Formula & Space group & Case & Method & Remark & Result \\
\hline
rhombohedral ZnV2N & R-3m, rhombohedral & - & GGA-PBEsol & - & mean atomic volume 11.3 Å^3/atom \\
tetragonal Al3Co2Ru(110) & P4/mmm, tetragonal & d_slab = 6.1 Å & HSE12 & doubtful: the cells may be in different spin or electronic states, so their differences needn't come from the stated change & electron work function 4.73 eV \\
orthorhombic Cu2SiS3 & Cmc21, orthorhombic & Sn substituting for Cu (SnCu), on 1 of 12 sublattice sites & MACE-MPA-0 (machine-learned potential) & - & substitution energy 1.44 eV \\
monoclinic Ag2ZnMg3F10 & Cm, monoclinic & - & GGA-PBEsol & - & E_form -2.59 eV atom⁻¹ \\